According to PET-MAD-S 1.6 (machine-learned potential), Ge2Si9C (P3m1) has an isotropic shear modulus μ (Hill approximation) of 56.63 GPa, an E_VRH of 141.2 GPa, an elastic stiffness c11 of 164.7 GPa, an elastic stiffness c12 of 56.12 GPa, an elastic stiffness c13 of 47.22 GPa and an elastic stiffness c33 of 206.8 GPa.
According to MACE-MPA-0 (machine-learned potential), GeSi2N4 (Pm) (-1.5% biaxial strain in the (001) plane) has an elastic strain energy of 6.452 meV atom⁻¹ and a half-trace of the in-plane stress tensor (compression negative) of -6.254 GPa.